Simulation summary

formula  symmetry  case  theory  remark  result
3C-SiC  F-43m  Ni on Si's site, 3C polytype, charge +1, spin 1/2, about C3v symmetry, nucleus: C with 3 Si at 1.88 Å and 1 Ni at 1.93 Å, 1.93 Å from the atom with the most spin  r2SCAN on HSE06 geometries  in a test radical the isotropic part was over 25% off the all-electron value  ¹³C isotropic hyperfine parameter a_iso 65.7 MHz; ¹³C anisotropic hyperfine parameter b (A∥ = a + 2b) 26.9 MHz
C  Fd-3m  Hg on C's site, charge +1, spin 3/2, about Td symmetry, nucleus: C with 4 C at 1.49 to 1.56 Å, 1.49 Å from the atom with the most spin, mean of 12 alike  DD-PBE0 on HSE06 geometries  -  ¹³C isotropic hyperfine parameter a_iso -4.79 MHz; ¹³C anisotropic hyperfine parameter b (A∥ = a + 2b) 0.74 MHz; Voronoi atomic spin population ρ 0.012 electrons